[r2SCAN] InCu5Sn2 (Amm2) (remark: doubtful): density of states within about 0.2 eV of the Fermi energy = 0.227 states/eV per atom
[PBEsol] PdPtGe (P63mc): density of states within about 0.2 eV of the Fermi energy = 0.343 states/eV per atom, Voigt–Reuss–Hill shear modulus = 55.06 GPa, Young's modulus E in the Hill approximation = 149.3 GPa, elastic stiffness coefficient c11 = 283.7 GPa, elastic stiffness coefficient c12 = 172.1 GPa, elastic stiffness coefficient c13 = 143.5 GPa
[LDA] NiZnAs (F-43m): density of states within about 0.2 eV of the Fermi energy = 0.387 states/eV per atom, ⟨vF⟩ = 7.372 10⁵ m/s
[PBEsol] Nb2Pd3 (Immm), +3% uniaxial strain along [010]: density of states within about 0.2 eV of the Fermi energy = 0.717 states/eV per atom, total energy per atom referenced to zero strain = 7.648 meV per atom, uniaxial stress σ (positive in tension) = 5.355 GPa